We ran B3LYP on ordered Mg0.5Cd0.5Se (R3m) (uniaxially strained by -3.6% along [0001], zero transverse strain) and found that its computed bandgap energy is 2.7 eV.

When stannite-type HgCu2GeS4 (ε_biax = +1% in the (110) plane, all other strains zero) is calculated with DFT-PBEsol, the strain energy is 2.164 meV/atom and the mean in-plane stress (negative in compression) is 1.742 GPa.

When GaPdY2 (Amm2) is calculated with DFT (r2SCAN), the computed bandgap energy is 0.0 eV.

We ran CHGNet 0.3.0+D3(BJ) (machine-learned potential) on Ga3InP3As (R3m) (biaxial ε∥ = -1%, (0001) plane) (remark: without LO-TO splitting) and found that its highest optical phonon frequency at Γ is 261 cm⁻¹.

When Cd2BeSeTe2 (P3m1) is calculated with DFT (LDA), the volume per atom is 27 Å³ per atom.

We ran DFT-PBEsol on Zn3HgMg2O6 (P3m1) and found that its minimum optical phonon frequency ω_min at the Γ point (imaginary modes negative) is 21.21 cm⁻¹.

We ran DFT-PBEsol on TiZrGeSi3 (C2) and found that its K0 is 139 GPa.

We ran DFT (r2SCAN) on In2AlBN4 (Amm2) and found that its minimum optical phonon frequency ω_min at the Γ point (imaginary modes negative) is -410.1 cm⁻¹.